Computed values

Task: estimate the ωB97M-V/SMD//B3LYP-D4 with no outer waters result for the aqueous equilibrium [Sb(OH)6]⁻ + C4H6O6 ⇌ [Sb(C4H4O6)(OH)4]⁻ + 2 H2O (ligand, in any protonation state: L-tartrate) (remark: not checked against measurements, and ωB97M-V/SMD's mean absolute error on binding constants is 9.3 log units).
Answer: log10 equilibrium constant (25 °C) 9.4 and standard-state reaction Gibbs free energy (25 °C) -53.6 kJ mol⁻¹

Q: What does ωB97M-V/SMD//B3LYP-D4 with 12 explicit outer waters give for the ligand exchange [Ru(OH)4(H2O)2] + NO3⁻ + H⁺ → [Ru(NO3)(OH)3(H2O)2] + H2O in water (ligand, in any protonation state: nitrate) (remark: not checked against measurements, and ωB97M-V/SMD's mean absolute error on binding constants is 2.5 log units)?
A: The log10 equilibrium constant (25 °C) is 0.4 and the standard-state reaction Gibbs free energy (25 °C) is -2.1 kJ mol⁻¹.

Q: What does PBE0-D3(BJ)/SMD//B3LYP-D4 with no outer waters give for the aqueous ligand substitution [NbO(O2)2(H2O)2]⁻ + H2O2 → [Nb(O2)3(H2O)2]⁻ + H2O (ligand, in any protonation state: peroxide) (remark: not checked against measurements, and ωB97M-V/SMD's mean absolute error on binding constants is 9.3 log units)?
A: The log10 equilibrium constant (25 °C) is 2.7.

Task: estimate the LC-ωPBE-D3(BJ)/SMD//B3LYP-D4 with no outer waters result for the reaction of [RuO(OH)4] with C3H4O4 in water to give [RuO2(C3H3O4)(OH)(H2O)] and H2O (ligand, in any protonation state: malonate) (remark: not checked against measurements, and ωB97M-V/SMD's mean absolute error on binding constants is 9.3 log units).
Answer: log10 equilibrium constant (25 °C) 0.6

Task: estimate the DLPNO-CCSD(T)/CBS//B3LYP-D4 plus ωB97M-V/SMD solvation with no outer waters result for the aqueous equilibrium [WO3(OH)]⁻ + C2H6O2 ⇌ [WO2(C2H4O2)(OH)(H2O)]⁻ (ligand, in any protonation state: ethylene glycol) (remark: not checked against measurements, and ωB97M-V/SMD's mean absolute error on binding constants is 9.3 log units).
Answer: log10 equilibrium constant (25 °C) -2.2

Task: estimate the r²SCAN-D4/SMD//B3LYP-D4 with no outer waters result for the reaction [Hf(OH)4(H2O)2] + C6H9NO6 ⇌ [Hf(C6H6NO6)(OH)(H2O)3] + 2 H2O in aqueous solution (ligand, in any protonation state: nitrilotriacetate) (remark: not checked against measurements, and ωB97M-V/SMD's mean absolute error on binding constants is 9.3 log units).
Answer: log10 equilibrium constant (25 °C) 19.9

Task: estimate the ωB97M-V/SMD//B3LYP-D4 with 12 explicit outer waters plus a DLPNO-CCSD(T) correction found without them result for the aqueous equilibrium [TiO(H2O)5]²⁺ + C2H4O3 ⇌ [Ti(C2H3O3)(OH)(H2O)4]²⁺ + H2O (ligand, in any protonation state: glycolate) (remark: not checked against measurements, and ωB97M-V/SMD's mean absolute error on binding constants is 2.5 log units).
Answer: log10 equilibrium constant (25 °C) -6.2

Task: estimate the ωB97M-V/SMD//B3LYP-D4 with no outer waters result for the aqueous equilibrium [TaO(OH)3(H2O)2] + C6H9N3O2 ⇌ [TaO(C6H8N3O2)(OH)2] + 3 H2O (ligand, in any protonation state: L-histidinate) (remark: not checked against measurements, and ωB97M-V/SMD's mean absolute error on binding constants is 9.3 log units).
Answer: log10 equilibrium constant (25 °C) 10.1 and standard-state reaction Gibbs free energy (25 °C) -57.8 kJ mol⁻¹

Q: What does r²SCAN-D4/SMD//B3LYP-D4 with 12 explicit outer waters give for the aqueous equilibrium [WO2(C6H4O2)(OH)(H2O)]⁻ + C6H6O2 ⇌ [WO(C6H4O2)2(OH)]⁻ + 2 H2O (ligand, in any protonation state: catecholate) (remark: not checked against measurements, and ωB97M-V/SMD's mean absolute error on binding constants is 2.5 log units)?
A: The log10 equilibrium constant (25 °C) is -0.1.

Q: What does r²SCAN-D4/SMD//B3LYP-D4 with 12 explicit outer waters give for the reaction [Ge(C2O4)(OH)4]²⁻ + C2H2O4 ⇌ [Ge(C2O4)2(OH)2]²⁻ + 2 H2O in aqueous solution (ligand, in any protonation state: oxalate) (remark: not checked against measurements, and ωB97M-V/SMD's mean absolute error on binding constants is 2.5 log units)?
A: The log10 equilibrium constant (25 °C) is 10.4.

Task: estimate the ωB97M-V/SMD//B3LYP-D4 with 12 explicit outer waters result for the reaction [Ge(C3H2O4)(OH)4]²⁻ + C3H4O4 ⇌ [Ge(C3H2O4)2(OH)2]²⁻ + 2 H2O in aqueous solution (ligand, in any protonation state: malonate) (remark: not checked against measurements, and ωB97M-V/SMD's mean absolute error on binding constants is 2.5 log units; a species often fell apart among outer waters).
Answer: log10 equilibrium constant (25 °C) 8.4 and standard-state reaction Gibbs free energy (25 °C) -47.7 kJ mol⁻¹